DFT results

HSEsol predicts that niobium tungsten vanadium carbide (NbWVC3) (#8) has an electronic density of states near the Fermi level (within about 0.2 eV) of 0.379 states/eV per atom.
LAK predicts that IrO2 (P42/mnm) (+1.5% uniaxial strain along [001]) has an electronic density of states near the Fermi level (within about 0.2 eV) of 0.517 states/eV per atom, an E_strained − E_unstrained of 3.677 meV atom⁻¹ and a tension-positive uniaxial stress of 7.504 GPa.
HSE12s predicts that europium copper germanide (EuCuGe3) (#107) has an electronic density of states near the Fermi level (within about 0.2 eV) of 0.199 states/eV per atom, a spin polarization near the Fermi level of 8.29 % and a maximum local spin moment of 7.008 μ_B.
SCAN predicts that TiPtNiAl (F-43m) has an electronic density of states near the Fermi level (within about 0.2 eV) of 0.758 states/eV per atom and a mean magnitude of the group velocity on the Fermi surface of 3.218 10⁵ m/s.
AM05+U gives LaCuO3 (R-3c) (-1.5% biaxial strain in the (10-10) plane, other dimensions held) an electronic density of states near the Fermi level (within about 0.2 eV) of 0.290 states/eV per atom.
PBEsol predicts that Zr2InB2 (Cmmm) has an electronic density of states near the Fermi level (within about 0.2 eV) of 0.323 states/eV per atom, a Voigt–Reuss–Hill shear modulus of 82.10 GPa, an aggregate Young's modulus Y (VRH) of 200.6 GPa, a direction-averaged ωp of 4.144 eV, a (ρλ)_avg over directions of 16.36 10⁻¹⁶ Ω m² and a VRH Poisson's ratio of 0.222.
HSE06 predicts that vanadium molybdenum chromium oxide (VMo2CrO6) (#146) (at 6 GPa) has an electronic density of states near the Fermi level (within about 0.2 eV) of 0.269 states/eV per atom.
HSE12 predicts that the V-Pd compound VPd (#51) (-0.75% uniaxial strain along [100]) has an electronic density of states near the Fermi level (within about 0.2 eV) of 0.844 states/eV per atom, a mean magnitude of the group velocity on the Fermi surface of 4.074 10⁵ m/s, an E_strained − E_unstrained of 0.259 meV atom⁻¹ and a tension-positive uniaxial stress of -1.343 GPa.
HSE06 predicts that the Co-Ag-Al compound Co2AgAl (#156) (+2% uniaxial strain along [1-100]) has an electronic density of states near the Fermi level (within about 0.2 eV) of 0.186 states/eV per atom, a spin polarization near the Fermi level of 3.48 %, a maximum local spin moment of 2.351 μ_B, an E_strained − E_unstrained of 2.244 meV atom⁻¹ and a tension-positive uniaxial stress of 2.699 GPa.
r2SCAN predicts that the Ca-Cu-Ga compound Ca3Cu2Ga (#123) has an electronic density of states near the Fermi level (within about 0.2 eV) of 0.624 states/eV per atom, a Voigt–Reuss–Hill shear modulus of 23.88 GPa, an aggregate Young's modulus Y (VRH) of 60.13 GPa, an elastic modulus C11 of 64.03 GPa, an elastic modulus C12 of 29.24 GPa and an elastic modulus C13 of 29.60 GPa.
optB86b-vdW gives silver lithium magnesium oxide (AgLiMgO2) (#12) (on the lattice of KLiMgO2) an electronic density of states near the Fermi level (within about 0.2 eV) of 0.166 states/eV per atom.
r²SCAN+D3(BJ) gives ZrTi2S2Se4 (P3m1) an electronic density of states near the Fermi level (within about 0.2 eV) of 0.130 states/eV per atom.
mBEEF predicts that the Sr-Ag-Cu compound SrAgCu2 (#166) has an electronic density of states near the Fermi level (within about 0.2 eV) of 0.374 states/eV per atom and a mean magnitude of the group velocity on the Fermi surface of 7.443 10⁵ m/s.
TASK predicts that the Nb-Mo-Co compound Nb2MoCo (#123) (+1.2% uniaxial strain along [001]) has an electronic density of states near the Fermi level (within about 0.2 eV) of 0.604 states/eV per atom, a mean magnitude of the group velocity on the Fermi surface of 4.121 10⁵ m/s, a spin polarization near the Fermi level of 39.75 % and a maximum local spin moment of 1.773 μ_B.
MS2 predicts that lanthanum rhodium aluminum silicide (LaRhAl4Si2) (#123) has an electronic density of states near the Fermi level (within about 0.2 eV) of 0.282 states/eV per atom.
PBEsol gives the Ti-Ta compound Ti2Ta3 (#166) an electronic density of states near the Fermi level (within about 0.2 eV) of 1.691 states/eV per atom, a Voigt–Reuss–Hill shear modulus of 44.47 GPa, an aggregate Young's modulus Y (VRH) of 122.7 GPa, an elastic modulus C11 of 238.5 GPa, an elastic modulus C12 of 140.3 GPa and an elastic modulus C13 of 133.3 GPa.
r2SCAN predicts that aluminum ruthenium arsenide (AlRuAs) (#129) (on the lattice of MgRuAs) has an electronic density of states near the Fermi level (within about 0.2 eV) of 0.231 states/eV per atom, a direction-averaged ωp of 2.648 eV, an in-plane Drude plasma frequency of 2.089 eV, a c-axis Drude plasma frequency of 3.509 eV, a (ρλ)_avg over directions of 41.48 10⁻¹⁶ Ω m² and a (ρλ)_ab of 55.97 10⁻¹⁶ Ω m².
PBEsol predicts that zirconium niobium vanadium nitride (Zr2NbVN4) (#25) has an electronic density of states near the Fermi level (within about 0.2 eV) of 0.557 states/eV per atom, a Voigt–Reuss–Hill shear modulus of 149.5 GPa, an aggregate Young's modulus Y (VRH) of 382.3 GPa, a VRH Poisson's ratio of 0.278, a polycrystalline P-wave velocity of 8.088 km/s and an isotropic aggregate VS of 4.482 km/s.
HSE06 gives zirconium gold germanide (ZrAuGe2) (#123) an electronic density of states near the Fermi level (within about 0.2 eV) of 0.308 states/eV per atom, an elastic modulus C11 of 142.1 GPa, an elastic modulus C12 of 144.8 GPa, an elastic modulus C13 of 90.54 GPa, an elastic modulus C33 of 188.0 GPa and an elastic modulus C44 of 35.21 GPa.
TM gives D022 VAl3 (I4/mmm) (-0.8% uniaxial strain along [100]) an electronic density of states near the Fermi level (within about 0.2 eV) of 0.233 states/eV per atom, a mean magnitude of the group velocity on the Fermi surface of 2.013 10⁵ m/s, an E_strained − E_unstrained of 0.882 meV atom⁻¹ and a tension-positive uniaxial stress of -1.590 GPa.
HSE06 gives lanthanum silver antimonide (LaAgSb2) (#129) an electronic density of states near the Fermi level (within about 0.2 eV) of 0.155 states/eV per atom.
HSE06 predicts that ScZn2 (P6/mmm) (-2% biaxial strain in the (0001) plane) has an electronic density of states near the Fermi level (within about 0.2 eV) of 0.472 states/eV per atom, a mean magnitude of the group velocity on the Fermi surface of 6.347 10⁵ m/s, an E_strained − E_unstrained of 9.920 meV atom⁻¹ and an average in-plane stress (tensile positive) of -4.678 GPa.
vdW-DF3-opt2 predicts that the Ba-Ag-Ga compound BaAgGa6 (#123) has an electronic density of states near the Fermi level (within about 0.2 eV) of 0.308 states/eV per atom.
AM05 gives BaCuIn5 (P4/mmm) an electronic density of states near the Fermi level (within about 0.2 eV) of 0.495 states/eV per atom.